Calculated properties

r2SCAN+rVV10 predicts that a rhombohedral TiCrC2(11-20) slab (space group R-3m) (4.4 Å thick film) has a density of electronic states g(E) within roughly 0.2 eV on either side of the Fermi level of 0.518 states/eV per atom.

r2SCAN+D3(BJ) predicts that a neutral Ta monovacancy (next to 4 S and 3 Se) in monoclinic PdTa2S3Se3 (space group Cm) (cell size N_atoms = 27) has a mean radial shift ⟨Δr⟩ of the defect's first neighbours (negative if inward) of -0.102 Å and a maximum atomic displacement in the host lattice of 1.528 Å.

GGA-PBE gives a zinc-blende SiC(110) slab (H-capped slab of thickness 13.9 Å) a z_max − z_min of the non-H nuclei in the slab of 12.39 Å and a d_min (non-H atoms only) of 1.879 Å.

r2SCAN meta-GGA gives orthorhombic HfMo2Si6 (space group C222) a lattice parameter along the a axis of 4.803 Å, a b of 8.155 Å, a length of lattice vector c of 6.513 Å, a ρ_calc of 7.015 g/cm^3, a ⟨d_NN⟩ of 2.550 Å and a minimum nearest-neighbour distance of 2.536 Å.

optB88-vdW gives a two-dimensional structure of hexagonal MoPBr (space group P63mc) (1 monolayer) (remark: doubtful) an electron affinity of 5.91 eV.

GGA-PBE gives monoclinic Zr2NbMoC4 (space group C2/m) a density of electronic states g(E) within roughly 0.4 eV on either side of the Fermi level of 0.358 states/eV per atom.

rev-vdW-DF2 gives rhombohedral TiSnTaS6 (space group R3) a formation energy from the elements of -1.01 eV atom⁻¹.

DFT-LDA predicts that a C11b CuZr2(001) slab (11.0 Å thick film) has an electron work function of 4.28 eV.

PET-MAD-S 1.6 (machine-learned potential) predicts that Hf substituting for Sn in Heusler LiAg2Sn (space group Fm-3m) (on 1 of 8 sublattice sites) has a substitutional energy of 1.70 eV.

GGA-PBEsol gives Ni substituting for Cu in rhombohedral InCu3O2 (space group R-3m) (on 1 of 12 sublattice sites) a density of electronic states g(E) within roughly 0.4 eV on either side of the Fermi level of 0.215 states/eV per atom.

SCAN predicts that a (100) surface slab of MoPt (approximately 11 Å in thickness, {0001}-oriented in the parent hexagonal frame, rhenium in place of the outermost molybdenum) has an electron work function of 5.49 eV.

HSE06 hybrid DFT gives a two-dimensional structure of rhombohedral CrSiTe3 (space group R-3) (thickness of 2 layers) a VBM depth below vacuum of 5.27 eV.

PET-OMAD-S (machine-learned potential) gives a GaAs(110) slab (12.2 Å thick film) a surface energy σ of 0.64 J/m^2. In the lab, it shows a surface energy of 0.86 J/m² (zinc-blende, (110) face).

DFT-LDA predicts that the (100) surface of rutile MgF2 (space group P42/mnm) (11.6 Å film) (remark: doubtful: it includes the strain energy of another functional's geometry) has a surface energy σ of 0.95 J/m^2.

revPBE+D3(BJ) predicts that Ga2AlAsN2 (space group Pm) (remark: doubtful: the cells may differ in a second way, such as a distortion that only some of them made, so their differences needn't come from the stated change) has a density of electronic states g(E) within roughly 0.4 eV on either side of the Fermi level of 0.099 states/eV per atom.

r2SCAN meta-GGA predicts that a hexagonal LuAuGe(11-20) slab (space group P63mc) (6.5 Å thick film) (remark: doubtful: it includes the strain energy of another functional's geometry) has a surface energy σ of 1.37 J/m^2.